Q: What does DFT-PBEsol give for the InAlSb₂(112̄0) surface (space group R3m, no. 160) (t_film = 4.5 Å)?
A: The electron affinity is 3.78 eV.

Q: What does HSE06@PBE give for the (11-20) surface of Li2NbBiO6 (space group R-3) (7.8 Å film)?
A: The electron affinity is 5.77 eV.

Q: What does DFT-PBEsol give for the In₃P₂As(112̄0) surface (space group P3m1, no. 156) (t_film = 4.2 Å)?
A: The electron affinity is 3.64 eV.

Task: estimate the DFT (LDA) result for the (110) surface of InAlAsSb (space group P2221) (13.1 Å film).
Answer: electron affinity 4.30 eV

Task: estimate the DFT-r2SCAN result for the cesium tin(IV) iodide double perovskite(111) surface (t_film = 13.9 Å).
Answer: electron affinity 5.29 eV

Task: estimate the HSE06@PBE result for the α-germanium telluride(112̄0) surface (space group R3m, no. 160) (t_film = 16.6 Å).
Answer: electron affinity 3.92 eV
Experimentally, GeTe (R3m) has an electron affinity of 4.2 eV (2e+20 carriers per cm³, from Al-Al2O3-GeTe junction, tunnelling).

Q: What does HSE06@PBE give for the 2H-SiGe(101̄0) surface (13.6 Å thick hydrogen-passivated film) (remark: doubtful: the k-mesh, or the interpolation on it, may be too coarse)?
A: The electron affinity is 3.31 eV.

Q: What does HSE06@PBE give for a film with its surfaces parallel to the (110) planes of boron nitride (thickness ≈ 9 Å)?
A: The electron affinity is 3.81 eV.

Q: What does DFT (LDA) give for an ultrathin sheet of Sn₂SbS₂I₃ (space group Cmc2₁, no. 36) (1L)?
A: The electron affinity is 4.37 eV.

Task: estimate the DFT-r2SCAN result for an ultrathin sheet of tetragonal tin monoxide (1L).
Answer: electron affinity 2.31 eV
Measurements on SnO (P4/nmm) find an electron affinity of 3.8 eV (printed film about 4 nm thick, UPS).

Q: What does DFT-PBEsol give for the MgCd₂ZnS₄(112̄0) surface (space group P3m1, no. 156) (t_film = 4.0 Å)?
A: The electron affinity is 3.57 eV.

Q: What does HSE06@PBE give for the MgZn₂O₃(010) surface (space group Imm2, no. 44) (t_film = 9.8 Å)?
A: The electron affinity is 4.24 eV.

Task: estimate the PBE+D3(BJ) result for a film with its surfaces parallel to the (001) planes of lithium bromide (thickness ~14 Å, Cu replacing the outermost Li atoms).
Answer: electron affinity 3.96 eV

Task: estimate the DFT-PBE result for an ultrathin sheet of BiSc₃Se₂TeS₃ (remark: doubtful).
Answer: electron affinity 4.99 eV

Q: What does DFT-PBE give for the chalcopyrite cadmium silicon arsenide(110) surface (t_film = 6.3 Å)?
A: The electron affinity is 4.61 eV.
As measured, CdSiAs2 (chalcopyrite, I-42d) has an electron affinity of 3.85 eV.

Task: estimate the DFT-HSE06 result for Cl_Br in a sheet of LiO₄Br (1 of 4 replaced).
Answer: electron affinity 4.08 eV

Task: estimate the revPBE result for the zinc-blende gallium phosphide(110) surface (space group F4̄3m, no. 216) (t_film = 9.6 Å).
Answer: electron affinity 4.18 eV
When it is measured, the electron affinity is 3.45 eV (single crystal, (110) face, cleaved surface, approximate preliminary value, photoemission).

Task: estimate the rev-vdW-DF2 result for a sheet of GeBi2S2Te2 (space group R3m) (1 layer) (remark: doubtful).
Answer: electron affinity 5.40 eV

Task: estimate the r²SCAN+D4 result for the Al₂PAs(112̄0) surface (space group R3m, no. 160) (t_film = 3.9 Å).
Answer: electron affinity 3.69 eV

Q: What does rev-vdW-DF2 give for a sheet of 6R-PbI2 (space group R-3m) (2 layers)?
A: The electron affinity is 4.02 eV.

Q: What does DFT (LDA) give for an ultrathin sheet of hafnium disulfide?
A: The electron affinity is 6.13 eV.

Q: What does DFT-HSE06 give for the trigonal tellurium(0001) surface (space group P3₁21, no. 152) (t_film = 11.9 Å)?
A: The electron affinity is 4.92 eV.
In experiments on Te (P3121), the electron affinity is 4.6 eV.

Task: estimate the PBE+D3 result for the InGaSb₂(112̄0) surface (space group P3m1, no. 156) (t_film = 4.5 Å).
Answer: electron affinity 3.69 eV

Q: What does PBE+D3(BJ) give for the AlGaAs₂(010) surface (space group Cm, no. 8) (t_film = 4.0 Å)?
A: The electron affinity is 3.55 eV.